Calculated properties

formula, symmetry, case, theory, remark, formation energy [eV]
chalcopyrite AlCuS2, I-42d, "neutral O interstitial, 32-atom cell, chemical potentials of the pure elements", r2SCAN, doubtful: it includes the strain energy of another functional's geometry, -0.63
RuSbTa, F-43m, "neutral antisite Sb on the Ru sublattice, 24-atom cell, chemical potentials of the pure elements", RPBE, doubtful: it includes the strain energy of another functional's geometry, 8.09
δ3-MoN, -, "neutral O interstitial, Mo-rich case, periodic cell with 32 atoms", PBEsol, -, 4.28
Sr2HfO4, P42/ncm, "neutral O vacancy (site 3 of 3), 28-atom cell, from the pure elements", MACE-MPA-0+D3(BJ) (machine-learned potential), -, 7.00
N2TaTi, P-3m1, "neutral antisite Ti on the Ta sublattice, 36-atom cell, chemical potentials of the pure elements", AM05, doubtful: it includes the strain energy of another functional's geometry, -0.94
Al3N4Sc, Pm-3m, "neutral N-site vacancy (next to 6 Al), 32-atom cell, chemical potentials of the pure elements", r2SCAN, -, 6.30
Ge4STe3, Pm, "neutral Ge-site vacancy (next to 2 S and 2 Te), 32-atom cell, chemical potentials of the pure elements", PET-OMAD-S (machine-learned potential), -, -0.22
VTaO4, Cmmm, "neutral V-on-Ta antisite, 24-atom cell, from the pure elements", revTPSS, doubtful: it includes the strain energy of another functional's geometry, 0.90